First-principles data

Q: What does PBEsol+SOC give for the (001) facet of HfMgSb in P4/nmm (22.0 Å film) (remark: doubtful: it includes the strain energy of another functional's geometry)?
A: The surface energy is 0.65 J/m².

Task: estimate the r2SCAN+SOC result for the (110) facet of half-Heusler AuBiCa (19.4 Å film).
Answer: surface energy 0.70 J/m²

Q: What does PET-MAD-S 1.6 (machine-learned potential) give for the (010) facet of CuLa₃Pt in C2/m (6.1 Å film)?
A: The surface energy is 1.08 J/m².

Q: What does EAM (force field) give for the (010) facet of PdPt₄Zr in Cmcm (5.9 Å film)?
A: The surface energy is 1.75 J/m².

Q: What does DFT-r2SCAN give for the (112̄0) facet of ordered Mg₀.₂Cd₀.₂Hg₀.₆S in R3m (8.3 Å film)?
A: The surface energy is 0.35 J/m².

Q: What does SOGGA give for the (010) facet of Ca₆S₅ in C2/m (11.9 Å film)?
A: The surface energy is 0.98 J/m².

Q: What does DFT-r2SCAN give for the (100) facet of Cu₂Sc₂Sn in P4/mbm (3.5 Å film)?
A: The surface energy is 1.48 J/m².

Q: What does DFT-r2SCAN give for the (010) facet of Pb₄S₃Se₂Sn in Imm2 (11.9 Å film)?
A: The surface energy is 0.11 J/m².